First-principles data

Si(100)-(2×1), with one H on each dimer atom, etch step (*Si)2SiF2 + HCl(g) → (*Si)SiClF2 + *SiH (HCl breaking the Si-Si back bond; once the site has reacted with 1 HF), 1.18 nm² cell by r2SCAN+rVV10 → equilibrium length of the newly formed Si-Cl bond in the optimized product structure 2.04 angstrom, equilibrium length of the newly formed Si-H bond in the optimized product structure 1.49 angstrom